{"compound": "Ni5Sn2", "space_group": "P4/mmm", "system": "cell parameters taken from Pt5Sn2", "method": "MACE-MPA-0 (machine-learned potential)", "elastic constant C44 [GPa]": 15.81, "Poisson's ratio (Hill average)": 0.175, "longitudinal speed of sound in a polycrystal [km/s]": 2.486, "transverse speed of sound in a polycrystal [km/s]": 1.560, "elastic Debye temperature [K]": 194.9}